Calculated properties

Task: estimate the MACE-MPA-0 (machine-learned potential) result for KCaHfNbO6 in #216.
Answer: minimum optical phonon frequency ω_min at the Γ point (imaginary modes negative) -179.8 cm-1

Task: estimate the DFT-LDA result for ZrNiSn half-Heusler (+2% isotropic strain within the (001) plane).
Answer: minimum optical phonon frequency ω_min at the Γ point (imaginary modes negative) 186.3 cm-1

Task: estimate the PET-OMat-S (machine-learned potential) result for GeSi3 in #160.
Answer: minimum optical phonon frequency ω_min at the Γ point (imaginary modes negative) 94.26 cm-1

Task: estimate the DFT (PBE) result for wurtzite ZnS in #186 (starting from the wurtzite structure).
Answer: minimum optical phonon frequency ω_min at the Γ point (imaginary modes negative) 67.01 cm-1, mean electronic dielectric constant ε∞ 5.847, static refractive index n(0) averaged over directions 2.418 and ne − no 0.024
As measured, ZnS (phase not stated) has an electronic permittivity of 5.14 (298 K) and a refractive index of 2.3 (approximate). As measured, ZnS (wurtzite, P63mc) has a size of the birefringence of 0.004 (single crystal, at 1400 nm).

Task: estimate the DFT-LDA result for wurtzite GaP (+1% isotropic strain within the (10-10) plane).
Answer: minimum optical phonon frequency ω_min at the Γ point (imaginary modes negative) 75.24 cm-1

Task: estimate the PET-OMat-S+D3(BJ) (machine-learned potential) result for In3GaSe4 in #8 (+3.6% [010] uniaxial strain).
Answer: minimum optical phonon frequency ω_min at the Γ point (imaginary modes negative) 38.77 cm-1

Task: estimate the DFT (PBEsol) result for a sheet of C (+1.2% uniaxial strain in its plane, at right angles to a shortest lattice vector).
Answer: minimum optical phonon frequency ω_min at the Γ point (imaginary modes negative) 875.5 cm-1

Task: estimate the DFT (PBEsol) result for vacancy-ordered double perovskite Rb2SnCl6.
Answer: minimum optical phonon frequency ω_min at the Γ point (imaginary modes negative) 18.82 cm-1

Task: estimate the SevenNet-l3i5 (machine-learned potential) result for TiReSi in #189 (uniaxial strain ∥ [0001]: +3%, transverse dimensions constant).
Answer: minimum optical phonon frequency ω_min at the Γ point (imaginary modes negative) 75.50 cm-1

Task: estimate the SevenNet-0 (machine-learned potential) result for MoCoCu2 in #38.
Answer: minimum optical phonon frequency ω_min at the Γ point (imaginary modes negative) 76.74 cm-1

Q: What does DFT (PBEsol) give for ScSbO4 in I41/amd (on the lattice of ScPO4)?
A: The minimum optical phonon frequency ω_min at the Γ point (imaginary modes negative) is -223.9 cm-1, the mean electronic dielectric constant ε∞ is 4.776, the static refractive index n(0) averaged over directions is 2.185 and the ne − no is 0.235.

Task: estimate the DFT (PBEsol) result for CuPt-ordered GaAlAs2 (pressure: 0.5 GPa).
Answer: minimum optical phonon frequency ω_min at the Γ point (imaginary modes negative) 62.28 cm-1

Task: estimate the DFT (PBE) result for Be3ZnO4 in #38.
Answer: minimum optical phonon frequency ω_min at the Γ point (imaginary modes negative) 109.7 cm-1 and mean electronic dielectric constant ε∞ 3.331

Task: estimate the PET-OMat-S (machine-learned potential) result for NbNi9Ga2 in #123.
Answer: minimum optical phonon frequency ω_min at the Γ point (imaginary modes negative) 101.1 cm-1

Q: What does CHGNet 0.3.0 (machine-learned potential) give for BaVO2S in #123?
A: The minimum optical phonon frequency ω_min at the Γ point (imaginary modes negative) is -470.4 cm-1.

Task: estimate the PET-MAD-S 1.6 (machine-learned potential) result for Rb4PtPdC4 in #164 (-3% isotropic strain within the (0001) plane).
Answer: minimum optical phonon frequency ω_min at the Γ point (imaginary modes negative) 46.25 cm-1

Task: estimate the DFT (PBE) result for ZrSiS in #129.
Answer: minimum optical phonon frequency ω_min at the Γ point (imaginary modes negative) 127.9 cm-1

Q: What does SevenNet-l3i5 (machine-learned potential) give for TiWO5 in #107?
A: The minimum optical phonon frequency ω_min at the Γ point (imaginary modes negative) is -186.1 cm-1.

Q: What does MACE-MPA-0 (machine-learned potential) give for BaCaSn2O6 in Imm2?
A: The minimum optical phonon frequency ω_min at the Γ point (imaginary modes negative) is -87.00 cm-1.

Q: What does MEAM (force field) give for MnCo3 in P2/m?
A: The minimum optical phonon frequency ω_min at the Γ point (imaginary modes negative) is -40.60 cm-1.

Q: What does DFT (PBE) give for K3Na2Br5 in #139?
A: The minimum optical phonon frequency ω_min at the Γ point (imaginary modes negative) is 23.97 cm-1 and the mean electronic dielectric constant ε∞ is 2.615.

Q: What does PET-OMAD-S (machine-learned potential) give for W2MoSe9 in #65?
A: The minimum optical phonon frequency ω_min at the Γ point (imaginary modes negative) is -103.4 cm-1.

Q: What does DFT-LDA give for SbTaS4 in #187?
A: The minimum optical phonon frequency ω_min at the Γ point (imaginary modes negative) is 26.83 cm-1.

Task: estimate the MACE-MPA-0 (machine-learned potential) result for SnSiO3 in #148.
Answer: minimum optical phonon frequency ω_min at the Γ point (imaginary modes negative) 100.9 cm-1